Calculated properties

Calculations on a pair made of Sn at the Hf position and C at the O position in monoclinic HfO₂ (lowest-energy structure taken separately for each charge) with DFT-HSE06 (remark: not checked against measurements) yield a (4+/2+) level relative to the valence band maximum of 2.50 eV, a pressure coefficient of the (+4/+2) transition level relative to the valence band maximum of -19 meV/GPa and a d(EC − ET)/dp, +4/+2 level of 19 meV/GPa.
With DFT-HSE06, we obtain for a pair made of Cl at the C position and As at the Si position in 4H-SiC (in the hh configuration (C on h, Si on h), M = 0 μB (q = +2) and 1 μB (q = +1), metastable structure at q = +2) (remark: depends on the cell's size) a (2+/+) level relative to the valence band maximum of 2.23 eV and a (2+/+) level's depth below the conduction band minimum of 0.91 eV.